Task: estimate the r2SCAN meta-GGA result for ScFe<sub>3</sub>Si<sub>2</sub> (space group Pmmn).
Answer: site magnetic moment (max.) 2.77 μ_B, μ_0M_s 0.75 T and abs(P(E<sub>F</sub>)) 4 %

Task: estimate the HSE06 hybrid DFT result for NaBaTeF (space group P4/nmm).
Answer: theoretical E<sub>g</sub> (direct) 3.55 eV

Q: What does r2SCAN meta-GGA give for Ta<sub>3</sub>Se (space group P4/nmm)?
A: The room-temperature resistivity is 38.4 uOhm cm.

Task: estimate the r2SCAN meta-GGA result for Y6SbO12 (space group R-3).
Answer: density 5.46 g/cm3, formation energy with respect to competing phases 27 meV/atom, cohesive energy 6.61 eV/atom and N(E<sub>F</sub>) 0.43 per eV per atom